First-principles data

r2SCAN (VASP) predicts that O-covered Ru(0001) prepared by dosing 30 L of O<sub>2</sub> at 400 K has a differential adsorption energy ΔE<sub>diff</sub> of the last O adatoms of -2.40 eV and an integral adsorption energy per O atom of -2.75 eV.
PET-MAD (a learned potential) gives O-covered W(110) prepared by dosing 10 L of O<sub>2</sub> at 300 K a differential adsorption energy ΔE<sub>diff</sub> of the last O adatoms of -4.42 eV and an integral adsorption energy per O atom of -4.79 eV.
the mean of r2SCAN and BEEF-vdW gives oxygen on Rh(111), after 5 L of O2 at 300 K a differential adsorption energy ΔE<sub>diff</sub> of the last O adatoms of -1.83 eV and an integral adsorption energy per O atom of -1.89 eV.
the mean of r2SCAN and BEEF-vdW gives oxygen on a monolayer of Pt on Ru(0001), after 1 L of O2 at 350 K a differential adsorption energy ΔE<sub>diff</sub> of the last O adatoms of -0.368 eV and an integral adsorption energy per O atom of -0.309 eV.